First-principles data

Q: What does r2SCAN+rVV10 give for Ni4MnFe3 (I4/mmm) (remark: doubtful: it relaxed to a cell whose proportions differ from the given one's by over 8%)?
A: The energy of formation is -0.1 eV per atom.

Q: What does DFT (PBEsol) give for ordered AlSb0.375P0.625 (C2)?
A: The calculated band gap is 0.6 eV.

Task: estimate the HSE12s result for a (100)-oriented surface of TaW5 (C2/m) (slab thickness = 19.0 Å).
Answer: density of states within about 0.2 eV of the Fermi level 0.414 states/eV per atom

Q: What does MS-PBEl give for a sheet of PtSe2 (R-3m) (2 layers)?
A: The ionization potential is 5.3 eV.

Task: estimate the HISS result for a (11-20)-oriented surface of InAu2Sb (R-3m) (slab thickness = 6.3 Å) (remark: doubtful: the cell's symmetry or starting geometry may have kept it from a lower structure).
Answer: density of states within about 0.2 eV of the Fermi level 0.517 states/eV per atom

Q: What does r2SCAN meta-GGA give for cassiterite (stannic oxide)?
A: The median energy of the optical transitions is 9.589 eV.

Task: estimate the DFT (PBEsol) result for Fr2NiCl6 (Fm-3m).
Answer: volume 30 Å³ per atom

Task: estimate the HSE06 hybrid DFT result for a (100)-oriented surface of EuCuOSe (P4/nmm) (slab thickness = 3.9 Å).
Answer: work function 4.8 eV

Task: estimate the HSE06 hybrid DFT result for the (110) surface of TiV3 (Cmcm) (9.9 Å film).
Answer: calculated band gap 0.0 eV

Q: What does HSE06 hybrid DFT give for Au substituting for Pd in La3Pd2Ni7 (C2/m) (1 in 6)?
A: The substitution energy is 0.3 eV.

Task: estimate the PBEsol+DMFT result for Ti6C2N (P4_2/mnm).
Answer: largest lasting moment of a d shell in the paramagnet 0.102 μB, largest instantaneous moment of a d shell 1.577 μB and mass enhancement of the quasiparticles 1.182

Q: What does DFT (PBEsol) give for a neutral Sr vacancy defect in Sr4PbSe5 (I4/m) (30-atom cell, μi = μi(pure element))?
A: The defect formation energy is 6.4 eV.